Compound & Case & Functional & Magnetic moment within the MoO's atomic spheres (at 9.29 fs) [μB] & Magnetic moment within the MoO's atomic spheres (at 20.53 fs) [μB] & Magnetic moment within the MoO's atomic spheres (at 34.41 fs) [μB] & Magnetic moment within the MoO's atomic spheres (at 49.85 fs) [μB] & Magnetic moment within the MoO's atomic spheres (at 65.53 fs) [μB] & Magnetic moment within the MoO's atomic spheres (at 81.44 fs) [μB] \\
\hline
1L MoS$_2$ with 0.7 O_S substitutions per nm² & recoil ejection of MoO from the surface, one trajectory at a recoil energy of 19.47 eV, collective outward-normal kick to MoO including bridging ligands, 5 Mo-S and 2 O-Mo surface bonds, Mo 1.63 Å below the highest atom, 1.40 nm² cell, 0 K & r²SCAN molecular dynamics & 0.00 & 0.00 & 1.20 & 1.69 & 1.68 & 1.71 \\